Compound	Space group	Functional	Volume [Å³ per atom]
MgHf2CoNi2Sb3	I-4m2	DFT-r2SCAN	18.4